Formula & Space group & Theory & Remark & Result \\
\hline
orthorhombic Fr3NaPt2Sb4 & Amm2 & r2SCAN+rVV10 & - & formation energy -0.51 eV per atom \\
triclinic Ga2CrO5 & P-1 & r2SCAN+U & the magnetic order is undecided & largest atomic moment 1.53 μB; magnetisation 0.27 T; lead of parallel spins over the best other order -1 meV per magnetic atom \\
Zn2GeN2 & C2/m & r2SCAN & - & formation energy -0.20 eV per atom \\
monoclinic TaNb2Te5 & C2/m & r2SCAN+rVV10 & the magnetic order is undecided & largest atomic moment 0.33 μB; magnetisation 0.00 T; size of the spin polarisation at Fermi level 0.00 %; lead of parallel spins over the best other order 0.0 meV per magnetic atom \\
(2 1 1) cubic Ti4MnCo3 surface & Im-3m & r2SCAN & - & surface energy 2.55 J/m² \\
Mg4SnO5 & I4/mmm & r2SCAN+rVV10 & - & magnetic moment 0.00 μB per atom \\
(1 0 0) orthorhombic NaSrNbVO6 surface & Fdd2 & PBEsol & - & surface energy 1.02 J/m² \\
tetragonal Sr2YMnO5 & P4/nmm & r2SCAN+U & - & computed band gap 1.35 eV \\
(1 0 0) orthorhombic CsK2CuGe4 surface & Pnma & r2SCAN & perhaps lowered by a distortion & surface energy 0.41 J/m² \\
orthorhombic Cd3Ni2Mn3O8 & C222 & r2SCAN+U & the magnetic order is undecided & magnetic moment 0.31 μB per atom \\
orthorhombic Rh4As3 & Pnma & r2SCAN, quasi-harmonic to first order & - & mean linear thermal expansion at 300 K by r2SCAN 9.5 10⁻⁶/K; mean linear thermal expansion from 300 to 1000 K by r2SCAN 9.9 10⁻⁶/K; mean Grüneisen parameter at 300 K by r2SCAN 2.03; thermal pressure coefficient at 300 K by r2SCAN 5.14 MPa/K \\
CrGeO3(OH) & P21 & r2SCAN & - & largest atomic moment 2.36 μB; magnetisation 0.00 T; lead of parallel spins over the best other order -5.4 meV per magnetic atom \\